Computed values

a free-standing (110) slab of tetragonal (P42/nmc) Hf0.5Zr0.5O2 with 2 cation layers (indexed on a 3.6 × 3.6 × 5.2 Å cell, Hf and Zr in alternate planes, in-plane lattice relaxed, with areas as cut, bare, held to its symmetry) was studied in r2SCAN+rVV10 (remark: not checked against measurements; the film left that phase as it relaxed, and what it became depends on the search), where its slab energy in excess of the bulk crystal divided by the total area of both surfaces equals 3.007 J/m2, its energy difference E − Em (m: bulk monoclinic P21/c phase) equals 2556.3 meV per cation and its unsigned vacuum potential jump ΔV_vac between opposite faces equals 0.00 eV.
a free-standing (011) film of 2 cation layers cut from polar orthorhombic (Pmn21) HfO2 (indexed on a 3.4 × 5.1 × 3.8 Å cell, bare, faces named by its polarization as cut) was studied in HSE06 on r2SCAN+rVV10 geometries (remark: not checked against measurements; the film left that phase as it relaxed, and what it became depends on the search), where its slab energy in excess of the bulk crystal divided by the total area of both surfaces equals 0.947 J/m2, its energy difference E − Em (m: bulk monoclinic P21/c phase) equals 777.4 meV per cation and its vacuum level step across the film (positive-polarization side minus negative-polarization side) equals 0.00 eV.